Computed values

trigonal HfTi3C2 (#164), neutral carbon-site vacancy (next to 2 Hf and 4 Ti), supercell size: 36 atoms, reference: pure elements | r²SCAN+SOC (remark: doubtful: it includes the strain energy of another functional's geometry) | formation enthalpy: 2.8 eV
Y10Sn3As3 (P-62m), neutral Sn vacancy, 32-atom cell, from the pure elements | r2SCAN | formation enthalpy: 3.5 eV
rhombohedral Hf4Co7Ge3Si3 (#160), neutral cobalt-site vacancy (6-fold site), supercell size: 34 atoms, reference: pure elements | PBEsol | formation enthalpy: 2.9 eV
monoclinic SrAg8Ga4 (#12), neutral silver-site vacancy (10-fold site), supercell size: 26 atoms, reference: pure elements | r²SCAN+SOC (remark: doubtful: it includes the strain energy of another functional's geometry) | formation enthalpy: 0.6 eV
RhPd2In4 (I4/mmm), neutral In-on-Rh antisite, 28-atom cell, from the pure elements | r2SCAN | formation enthalpy: 2.2 eV
trigonal Sc3In2GaN6 (#164), neutral scandium-site vacancy (site 2 of 2), supercell size: 36 atoms, reference: pure elements | PBEsol (remark: doubtful) | formation enthalpy: 9.7 eV
orthorhombic Hf4Zr2C3N3 (#25), neutral hafnium-site vacancy (site 4 of 4), supercell size: 24 atoms, reference: pure elements | mBEEF (remark: doubtful: it includes the strain energy of another functional's geometry) | formation enthalpy: 4.5 eV
orthorhombic TaCl3Br (#71), neutral interstitial bromine, supercell size: 30 atoms, reference: pure elements | rVV10 | formation enthalpy: 1.1 eV
trigonal Mg3Y3IrZn2 (#157), neutral carbon interstitial, supercell size: 27 atoms, reference: pure elements | HSE06 (remark: doubtful: it includes the strain energy of another functional's geometry) | formation enthalpy: 0.3 eV
tetragonal ScZrS (#129), neutral antisite scandium on the zirconium sublattice, supercell size: 24 atoms, reference: pure elements | PBEsol | formation enthalpy: -0.2 eV
tetragonal TiNbMoAl5 (#123), neutral antisite aluminum on the molybdenum sublattice, supercell size: 32 atoms, reference: pure elements | rev-vdW-DF2 (remark: doubtful: it includes the strain energy of another functional's geometry) | formation enthalpy: -0.9 eV
triclinic Pt5Cu6 (#1), neutral boron interstitial, 33-site supercell, μ_Pt at the Pt-rich limit | HSE06 (remark: doubtful: it includes the strain energy of another functional's geometry) | formation enthalpy: 0.0 eV
Sc7InN8 (Pmmm), neutral In-on-Sc antisite (site 1 of 4), 32-atom cell, from the pure elements | PBEsol | formation enthalpy: 4.8 eV
trigonal HgP2 (#164), neutral antisite phosphorus on the mercury sublattice, 27-site supercell, μ_P at the P-rich limit | LDA (remark: doubtful: it includes the strain energy of another functional's geometry) | formation enthalpy: 1.4 eV
orthorhombic silica (SiO2) (#36), neutral argon interstitial, 24-site supercell, μ_O at the O-rich limit | LAK (remark: doubtful: it includes the strain energy of another functional's geometry) | formation enthalpy: 0.0 eV
Sn2GeSi (P-3m1), neutral Ge vacancy, 32-atom cell, from the pure elements | r2SCAN | formation enthalpy: 0.3 eV